DFT results

PBE0-D3(BJ)//ωB97X-D3(BJ) run on gaseous GeH3F, name: fluorogermane finished: vertical ionization energy = 12.20 eV
PBE0-D3(BJ)//ωB97X-D3(BJ) run on gaseous PH2(NHtBu), name: (tert-butylamino)phosphine (remark: not checked against measurements) finished: vertical ionization energy = 8.78 eV, adiabatic ionization energy = 7.72 eV
B2GP-PLYP-D3(BJ)//ωB97X-D3(BJ) run on gaseous AlHMe2, name: hydridodimethylaluminium (DMAH) finished: vertical ionization energy = 10.02 eV, adiabatic ionization energy = 9.14 eV
CCSD(T)//ωB97X-D3(BJ) run on gaseous TaO(NH2)2, name: diamidooxotantalum (remark: not checked against measurements) finished: vertical ionization energy = 7.55 eV, adiabatic ionization energy = 7.09 eV, vertical electron affinity = 0.82 eV, adiabatic electron affinity = 0.92 eV, anion vertical detachment energy = 0.91 eV